[RPBE] coherent epitaxial Re film on W(110) (remark: the same calculation in r2SCAN+rVV10 missed its lab check on wetting): energy per atom to add ML 1, referenced to strain-free bulk metal (negative if wetting) = 0.01 eV, layer 2 addition energy per atom, relative to the equilibrium bulk metal = 0.19 eV, layer 3 addition energy per atom, relative to the equilibrium bulk metal = 0.22 eV, first-monolayer wetting energy per unit area relative to the bulk metal (negative = wetting) = 0.02 J m-2, Eb(1 ML) = (E_slab + N E_atom − EML/slab)/N = 7.04 eV, ΔE_bury per atom (first ML beneath one substrate layer) = 0.27 eV
[r2SCAN + SOC] Zr₅Sn₃ (P6₃/mcm), cell and coordinates from the r²SCAN meta-GGA: Fermi velocity averaged over the Fermi surface = 3.55 ×10⁵ m/s
[ωB97M-V/SMD//B3LYP-D4] aqueous cleavage of the Si-C bond of Si(OH)3-C≡CH (a cluster model of a low-k film, as made or after a plasma) by F⁻, microsolvated by 3 extra waters, 1 mol/L etchant, associative route (remark: this method missed its lab check; the change with temperature is unreliable; B3LYP-D4 and ωB97M-V disagree, so the saddle may be misplaced): effective activation Gibbs energy at 80 °C (maximum rise above the lowest preceding minimum, reactants included) = 58.8 kJ/mol, lg(k/s⁻¹) per bond from Eyring theory at 80 °C and c(etchant) = 1 mol/L = 4.2
[r2SCAN+rVV10] cubic zinc-blende Ga₀.₇₅Sc₀.₂₅N with 16.7% of the cations substituted by Y, zero stress, one Ga₂₈Sc₁₂Y₈N₄₈ special quasirandom structure (SQS) (remark: not checked against measurements): lattice parameter a = 4.707 angstrom
[PBE0-D3(BJ)/SMD//B3LYP-D4] Si–N bond cleavage in Si(NH₂)₃-NHCH₃ (a cluster model of SiCN) by HF₂⁻ in aqueous solution, microsolvated by 3 extra waters, 1 mol/L etchant, associative route (remark: this method missed its lab check): ΔGRC relative to isolated reactants (T = 25 °C) = 2.9 kJ/mol, first transition-state free energy referenced to the reactants at infinite separation (silicon–fluorine bond formation, 25 °C) = 31.0 kJ/mol, free energy ΔG of the reaction intermediate referenced to infinitely separated reactants (adduct, 25 °C) = -25.7 kJ/mol, ΔG of TS2 vs. separated reactants (Si–N cleavage, 25 °C) = -4.7 kJ/mol, ΔG of the product complex vs. separated reactants (25 °C) = -47.6 kJ/mol
[r2SCAN meta-GGA] amorphous oxide with a metal composition of In:Ga:Zn = 2:1:3, Zn atom (neighbours O at 1.88, 1.93 and 1.99 Å; H at 1.61 Å; nearest metal In at 2.94 Å; 1.61 Å from the defect) at interstitial H (charge 0; as H on metal; nearest metals Zn at 1.6 Å, Zn at 1.7 Å, Zn at 1.9 Å, Zn at 3.2 Å and Zn at 3.2 Å) (remark: a learned potential made the glass; the structure isn't a minimum in HSE06; the isotropic part lacks core polarization; this form is never the stable one in HSE06): contact hyperfine coupling to the Zn-67 nucleus = 30.0 MHz, smallest-magnitude principal component of the zinc-67 hyperfine interaction = 19.1 MHz, principal ⁶⁷Zn hyperfine coupling constant of intermediate magnitude = 22.2 MHz, largest-magnitude ⁶⁷Zn A-tensor principal component = 48.8 MHz
[r2SCAN meta-GGA] Cu (Fm3̄m), Mo-P pair (Mo on Cu's site and P on Cu's site), 3.58 Å pair in a 108-site cell, parent sites 3.57 Å apart, 4 host atoms common to both first shells (remark: this method missed its lab check on indium's pairs in Cu and Ag): binding energy (positive for attraction) = -0.133 eV
[r2SCAN+rVV10] 4-atom molybdenum cluster on the α-cristobalite SiO₂(101) surface functionalized with 4.9 NH₂ groups per nm², most stable structure located, not reacted with the substrate (remark: this method missed its lab check; the surface is metastable, as it has a lower form): binding energy per atom relative to isolated adatoms (positive = bound) = 2.04 eV, formation energy per atom with respect to bulk metal = 3.41 eV, cohesive energy per atom of the adsorbed cluster, including its bonding to the surface, vs. free atoms (positive = bound) = 2.57 eV, ΔE of fission into supported clusters of size 2 and 2 = 2.48 eV
[r2SCAN meta-GGA] baddeleyite (ZrO₂), scandium–hydrogen defect pair (Sc_Zr–Hᵢ), charge 0, C1 symmetry, local vibrational mode: the 3rd highest of 3, a bend or wag of H across its bond to O (remark: may lie within the host's longitudinal optical band): ν_harm = 826 cm⁻¹, ω_harm (¹⁶O→¹⁸O, one O at 0.98 Å from defect H) = 824 cm⁻¹
[HSE06 on r2SCAN geometries] amorphous In-Ga-Zn oxide (In:Ga:Zn = 10:1:1), O atom (bonded to 4 In; 3.42 Å from the defect) at an O vacancy holding two H (charge 0; as two H on metals; the missing O was bonded to 3 In and 1 Zn; nearest metals In at 2.1 Å, In at 2.2 Å, Zn at 2.3 Å, In at 3.1 Å and In at 3.2 Å) (remark: such values missed their lab check; a learned potential made the glass): electric quadrupole coupling constant C_Q of the O-17 nucleus = -2.27 MHz
[r2SCAN+rVV10] SiHCl₃ on the 2×1 Si(100) surface, each dimer half OH- and half H-terminated, with the OH ends all on one side of the row, non-dissociative adsorption, θ = 0.85 nm⁻² (remark: not checked against measurements; at best metastable, as a reacted form is lower in r2SCAN+rVV10): adsorption energy (negative if bound) = -0.43 eV
[HSE06 on r2SCAN geometries] amorphous oxide with a metal composition of In:Ga:Zn = 3:1:2, O atom (bonded to 4 In; 3.11 Å from the defect) at an O vacancy (charge +2; the missing O was bonded to 3 In and 1 Zn; nearest metals In at 2.4 Å, In at 2.5 Å, In at 2.6 Å, Zn at 2.8 Å and In at 3.5 Å) (remark: such values missed their lab check; a learned potential made the glass): electric quadrupole coupling constant C_Q of the O-17 nucleus = 2.68 MHz